First-principles data

MgSc2Pd4Sn (space group R-3m) was studied in PET-MAD-S 1.6 (machine-learned potential), where its incompressibility equals 108 GPa.

Within TASK, AgBO2 (space group C2/c) is found to have a theoretical band gap of 2.8 eV.

Within r²SCAN+D3(BJ)-ATM, the (110) surface of NbMo3 (space group Fm-3m) (8.9 Å film) is found to have a theoretical band gap of 0.0 eV.

A neutral Se vacancy in LaYGeSe (space group R3m) (28-atom cell) was studied in r²SCAN+SOC, where its N(E) within ~0.4 eV of EF equals 0.294 states/eV per atom.

Within r2SCAN meta-GGA, Co substituting for Ru in TiRuAl5 (space group P4/mmm) (1 in 4) is found to have a lattice parameter a of 4.094 Å, a lattice constant c of 6.596 Å, an average of the 8 shortest interatomic distances from the doping site of 2.415 Å and a relative variation of the volume per atom of -1.383 %.

The (11-20) surface of NiAs-type MgTe (space group P63/mmc) (8.4 Å film) was studied in revTPSS (remark: doubtful: it includes the strain energy of another functional's geometry), where its surface energy per unit area equals 0.4 J/m2.

Within HSE06 hybrid DFT, the (1 1 1) surface plane of Mg6Si2N (space group Fm-3m) (film thickness 4.9 Å) (remark: doubtful) is found to have a N(E) within ~0.2 eV of EF of 0.321 states/eV per atom.

The neutral V_Ge defect in SiGe (space group P4122) (64-atom supercell, Si-rich conditions) was studied in PET-OMAD-S (machine-learned potential), where its E_f equals 2.6 eV.

Within OFR2, the Fe_Pd defect (site 2 of 2) in TiAl3-type VPd3 (substitution level 1/24) (remark: doubtful: it includes the strain energy of another functional's geometry) is found to have a substitution energy E_sub of 0.5 eV.

Within PET-OMAD-S (machine-learned potential), SrRh2Sn2 (space group P4/nmm) is found to have a stiffness matrix element C44 of 28.63 GPa, a Poisson's ratio (Voigt–Reuss–Hill average) of 0.364, a longitudinal sound velocity vl (polycrystalline) of 4.119 km s⁻¹, a polycrystalline transverse sound velocity of 1.905 km s⁻¹ and a θD from elastic constants of 229.5 K.

Within r²SCAN+SOC, a neutral Si-on-C antisite (site 2 of 8) in TaSi7C8 (space group Cm) (32-atom cell) is found to have a N(E) within ~0.4 eV of EF of 0.098 states/eV per atom.

A (10-10)-oriented slab of Fe3Ga (~13 Å thick, outermost Fe replaced by Ni) was studied in BEEF-vdW, where its vacuum work function equals 4.8 eV.

Mg2Y3Au3Zn (space group Amm2) was studied in r²SCAN+SOC (remark: doubtful: it includes the strain energy of another functional's geometry), where its ΔHf equals -0.8 eV atom⁻¹.

Within DFT (PBEsol), K4Au7Ge2 (space group R-3m) is found to have a N(E) within ~0.4 eV of EF of 0.239 states/eV per atom.

Within DFT-LDA, the (0001) surface plane of 9R Cu (film thickness 12.4 Å) (remark: doubtful: the k-mesh, or the interpolation on it, may be too coarse) is found to have a vacuum work function of 5.3 eV. In the lab, Cu (fcc, Fm-3m) shows a work function of 4.4 eV (polycrystal).

Within r2SCAN meta-GGA, Mg2IrAl3 (space group R-3m) is found to have a N(E) within ~0.4 eV of EF of 0.330 states/eV per atom.